Ir6In5B2 in P-62m, hexagonal
functional: r2SCAN
Im ε_inter at ħω = 0.5 eV: 63
Im ε_inter at ħω = 0.75 eV: 41
Im ε_inter at ħω = 1 eV: 37
Im ε_inter at ħω = 1.25 eV: 31
Im ε_inter at ħω = 1.5 eV: 20
Im ε_inter at ħω = 2 eV: 16

Hg(PF6)I in P1, triclinic
functional: r2SCAN+rVV10
mercury 5d occupation number per atom: 9.9
centroid of the occupied Hg 5d PDOS (E_VBM = 0): -5.51 eV
phosphorus 3p occupation number per atom: 0.8
centroid of the occupied P 3p PDOS (E_VBM = 0): -7.38 eV
iodine 5p occupation number per atom: 5.2
centroid of the occupied I 5p PDOS (E_VBM = 0): -1.00 eV

BaCu2Ag in R-3m, rhombohedral
functional: r2SCAN
enthalpy of formation: 0.0 eV per atom

Mg2UTeO8 in Cmmm
functional: r2SCAN shifted to the HSE06 gap
index of refraction along a at a wavelength of 589 nm: 2.06
n (E ∥ b, λ = 589 nm): 1.87
refractive index at 589 nm for light polarized along c: 2.13